Simulation summary

GeSiP2 (space group P3m1, No. 156) was studied in PET-OMat-S+D3(BJ) (machine-learned potential), where its minimum optical phonon frequency ω_min at the Γ point (imaginary modes negative) equals 73.54 1/cm.
Within GGA-PBE, BaSrNb2O6 (space group P4/mmm, No. 123) is found to have a minimum optical phonon frequency ω_min at the Γ point (imaginary modes negative) of 66.44 1/cm.
Within GGA-PBE, CaZnO2 (space group P3m1, No. 156) is found to have a minimum optical phonon frequency ω_min at the Γ point (imaginary modes negative) of 106.4 1/cm, a direction-averaged optical dielectric constant of 4.131 and an isotropically averaged refractive index n(λ → ∞) of 2.032.
Within r²SCAN, LiBaAs (space group P-6m2, No. 187) (+2.4% (0001) biaxial strain) (remark: doubtful) is found to have a minimum optical phonon frequency ω_min at the Γ point (imaginary modes negative) of 77.68 1/cm.
Li2AuGe (space group F-43m) (on the lattice of Li2AuSn) was studied in PBE+D3(BJ), where its minimum optical phonon frequency ω_min at the Γ point (imaginary modes negative) equals 91.77 1/cm.
hcp Rh (space group P63/mmc) was studied in GGA-PBE, where its minimum optical phonon frequency ω_min at the Γ point (imaginary modes negative) equals 149.5 1/cm.
Within MACE-MPA-0 (machine-learned potential), MoHfP2 (space group P-3m1, No. 164) is found to have a minimum optical phonon frequency ω_min at the Γ point (imaginary modes negative) of 131.6 1/cm.
Within PET-OMat-S (machine-learned potential), MnFeCo2Ni4 (space group Pmm2, No. 25) is found to have a minimum optical phonon frequency ω_min at the Γ point (imaginary modes negative) of 152.6 1/cm.
Within GFN1-xTB (tight binding), Al5P3As2 (space group R3m, No. 160) is found to have a minimum optical phonon frequency ω_min at the Γ point (imaginary modes negative) of 45.97 1/cm.
strontium diazenide (SrN2) (space group I4/mmm, No. 139) was studied in GGA-PBE, where its minimum optical phonon frequency ω_min at the Γ point (imaginary modes negative) equals 223.7 1/cm.
Within SevenNet-0 (machine-learned potential), CsAg2I3 (space group Cmcm, No. 63) is found to have a minimum optical phonon frequency ω_min at the Γ point (imaginary modes negative) of 17.51 1/cm.
Within GGA-PBEsol, 4H-germanium (space group P6_3/mmc, No. 194) (remark: doubtful: the k-mesh, or the interpolation on it, may be too coarse) is found to have a minimum optical phonon frequency ω_min at the Γ point (imaginary modes negative) of 46.95 1/cm.
C15 MgCu2 (10 GPa) was studied in RPBE, where its minimum optical phonon frequency ω_min at the Γ point (imaginary modes negative) equals 102.3 1/cm.
Within PET-OMat-S (machine-learned potential), Ba2BiVO6 (space group P4/mmm, No. 123) is found to have a minimum optical phonon frequency ω_min at the Γ point (imaginary modes negative) of -280.0 1/cm.
KScSn2O6 (space group Amm2, No. 38) was studied in MACE-MPA-0 (machine-learned potential), where its minimum optical phonon frequency ω_min at the Γ point (imaginary modes negative) equals 57.51 1/cm.
Within GGA-PBEsol, MgZnO2 (space group P-6m2, No. 187) (uniaxial [0001] strain of +1.6%) is found to have a minimum optical phonon frequency ω_min at the Γ point (imaginary modes negative) of 172.4 1/cm, a direction-averaged optical dielectric constant of 3.939 and an isotropically averaged refractive index n(λ → ∞) of 1.985.